Ni17Cd6Sn3 in No. 147 | r2SCAN | formation enthalpy 0.04 eV per atom
CsLa12Zn6Ge5AsO13 in Pm | r2SCAN | theoretical density 6.27 g/cc | decomposition energy (negative if stable) 15 meV/atom | cohesive energy of the solid 5.43 eV per atom
Er6Mg23 in No. 225, interstitial H | r2SCAN (remark: in a cell of 29 atoms) | binding energy of a single interstitial H atom 0.88 eV | relaxation volume of one H interstitial 0.6 Å³
HgV2O6 in No. 68 | HSE06 | computed lowest direct bandgap 2.46 eV | computed fundamental gap including spin–orbit effects 2.41 eV
Pt2SnSb(101) surface in No. 59 | r2SCAN | surface energy σ 0.82 J/m²
PdGaSn in No. 216 | r2SCAN | net magnetization 0.00 μB per atom
HgZr4N3(01-15) surface in No. 166 | r2SCAN | WF 3.09 eV
Lu2UZrO8 in No. 82 | HSE06 | formation enthalpy -3.54 eV per atom
D8m Mo5Si3(321) surface | r2SCAN | surface energy σ 2.57 J/m²
LaReO4(CO3) in Pca21 | r2SCAN+rVV10 | net magnetization 0.00 μB per atom
Pb2Pa2O7(111) surface in No. 227 | r2SCAN+rVV10 (remark: may be polar) | surface energy σ 1.36 J/m²
NiPd2GeSi2 in No. 62, NM calculation | r2SCAN | atomic volume 14.3 Å3/atom